Within SevenNet-l3i5 (machine-learned potential), wurtzite InAs in P63mc is found to have a frequency of the lowest Γ-point optical mode (negative values denote imaginary frequencies) of 48.64 1/cm.
Within PET-OMat-S (machine-learned potential), TiCuAl in I4mm is found to have a single-crystal elastic constant C44 of 99.92 GPa, a Poisson's ratio from the Hill-averaged bulk and shear moduli of 0.289, a polycrystalline longitudinal sound velocity of 6.212 km s⁻¹, a v_t (polycrystal) of 3.386 km s⁻¹ and a Debye characteristic temperature from elastic data of 460.5 K.
Within rev-vdW-DF2, ordered GeS0.5Se0.5 in Pmn2_1 (+1.6% biaxial strain in the (010) plane) is found to have a directional harmonic mean hole mass ⟨1/m_h*⟩⁻¹ of 0.396 m_0, an energy relative to the unstrained structure of 2.996 meV/atom and an avg. in-plane stress (+ = tension) of 1.399 GPa.
Within HSE06, In4P2AsSb in P-4m2 (-1.5% biaxial strain in the (001) plane) is found to have a calculated energy band gap of 0.42 eV.
Within PBE, CsRbSn2Br6 in P4/mmm (+2% biaxial strain in the (100) plane) is found to have a volume of 42.4 Å³/atom.
NaLaPb2O6 in I-42m was studied in PBE, where its E_form equals -1.54 eV atom⁻¹.
Within PBE, a sheet of W3MoS7Te (+2.4% biaxial strain in its plane) (remark: doubtful) is found to have a valence band maximum below the vacuum level of 5.13 eV.
Within r2SCAN, Pd2Ni3 in C2/m (spins alternating (010) planes) is found to have a net spin moment of 0.00 Bohr magnetons per atom.